First-principles data

Formula & Case & Functional & Remark & Reacting Si-O distance at the transition state (shorter of two) [Å] & Reacting Si-O distance at the transition state (longer of two) [Å] & Reacting Mo-O distance at the transition state [Å] \\
\hline
a-SiO$_2$ with an OH site density of 4.1 sites/nm² & reaction O-[C6H15Si]* + MoO2Cl2 → O-MoOCl2(O[C6H15Si])* at a full inhibitor layer of butyl(dimethylamino)dimethylsilane (bound by SiMe2(nBu)(NMe2) + H* → SiC6H15* + C2H7N; 2.1 per nm²), less one molecule per cell,, 1.45 nm² surface unit cell & r2SCAN+rVV10 & an unconfirmed saddle; one patch of a glass that a learned potential made; the slab has a lower form & 1.90 & 2.06 & 2.39 \\